Calculated properties

A Co atom (in C6H5CoO; bonded to 6 C, and to 2 Pt of the surface) of the adsorbed product of the step CoCp(CO)2 → Co(C5H5)(CO)* + CO* on pristine platinum (111) substrate (coverage 0.94 per nm²) was studied in RPBE ΔSCF on r²SCAN+rVV10 geometries (remark: not checked against measurements; not fully relaxed in its magnetic state; the product may have lower forms; less sure for a transition metal in a compound), where its core-level Co 2p3/2 binding-energy shift (relative to Co bonded to 7 C in gaseous CoCp(CO)2, after adding the adsorbate-free surface's work function) equals -2.18 eV. Within RPBE ΔSCF on r²SCAN+rVV10 geometries, a Co atom (in C3CoO3; bonded to 3 C, and to 2 Si and Ti of the surface) of reacted Co(CO)3(NO) (split into C3CoO3 (on Si and Ti), N (on Si and Ti) and O (on Si and Ti)) on clean (001) face of TiSi2 in the C54 structure (coverage 0.64 per nm²) (remark: not checked against measurements; the thin slab distorts; the surface is metastable, as it has a lower form; other products may be lower; less sure for a transition metal in a compound) is found to have a Co 2p3/2 CLS after adding the surface's pre-adsorption work function (ref. Co bonded to N and 3 C in Co(CO)3(NO) gas) of -3.94 eV. Within PBEsol ΔSCF on r²SCAN+rVV10 geometries, a Co atom (in a molecule with no bond to the surface; bonded to 5 C and Co; one of 2 alike) of intact adsorbed dicobalt hexacarbonyl tert-butylacetylene on α-cristobalite SiO2(101) surface with 4.9 single silanol groups per nm² (coverage 0.61 per nm²) (remark: not checked against measurements; less sure for a transition metal in a compound) is found to have a core-level Co 2p3/2 binding-energy shift (relative to Co bonded to 5 C and Co in gaseous CCTBA) of -0.38 eV. A surface Co atom (bonded to 9 Co, and to 2 Si of the adsorbate; 0.1 Å above the adsorbate-free surface's top heavy atom) beside intact adsorbed Si2H6 on pristine cobalt (0001) substrate (coverage 1.19 per nm²) was studied in RPBE ΔSCF on r²SCAN+rVV10 geometries (remark: its lab check passed, but had no case like this; partly dissociated, with a bond stretched by over 18%; at best metastable, as a reacted form is lower; about the mean of a spin-split line), where its Co 2p3/2 chemical shift referenced to the substrate's own Co 2p3/2 line equals 0.06 eV. A Co atom (bonded to 7 C, and to 2 Hf of the surface) of intact adsorbed CoCp(CO)2 on pristine (001) facet of m-HfO2 (coverage 0.95 per nm²) was studied in r²SCAN ΔSCF on r²SCAN+rVV10 geometries (remark: not checked against measurements; the surface is metastable, as it has a lower form; a bond of the surface opens; less sure for a transition metal in a compound), where its ΔEB(Co 2p3/2) w.r.t. Co bonded to 7 C in gas-phase CpCo(CO)2 equals -1.31 eV, its initial-state part of the Co 2p3/2 shift (relative to Co bonded to 7 C in gaseous CoCp(CO)2) equals 0.34 eV and its final-state (screening) part of the Co 2p3/2 shift (relative to Co bonded to 7 C in gaseous CoCp(CO)2) equals -1.65 eV. Within RPBE ΔSCF on r²SCAN+rVV10 geometries, a Co atom (in C11H10Co2O5; bonded to 5 C, and to Cu of the surface) of the adsorbed product of the step CCTBA → CO* + C11H10Co2O5* (CCTBA dissociates at its Co-C bond) on pristine copper (111) substrate (coverage 1.14 per nm²) (remark: not checked against measurements; the product may have lower forms; less sure for a transition metal in a compound) is found to have a core-level Co 2p3/2 binding-energy shift (relative to Co bonded to 5 C and Co in gaseous CCTBA, after adding the adsorbate-free surface's work function) of -2.55 eV.